Simulation summary

| formula | space group | case | functional | mean distance to the nearest neighbour [Å] | shortest distance from Ti to its first shell of neighbours [Å] | longest distance from Ti to its first shell of neighbours [Å] |
|---|---|---|---|---|---|---|
| FeB-type TiSi | Pnma | +1.2% shear strain between [010] and [100] | GGA-PBE | 2.485 | 2.567 | 2.769 |